Computed values

Task: estimate the HSE06-D3(BJ)//r2SCAN+rVV10 result for a neutral As atom on N's site in clean AlN(10-10) (1.23 nm² cell) (remark: r2SCAN+rVV10 missed its lab check; includes a rearrangement of the surface).
Answer: ΔE_seg(L6→L3), negative for favourable segregation -0.51 eV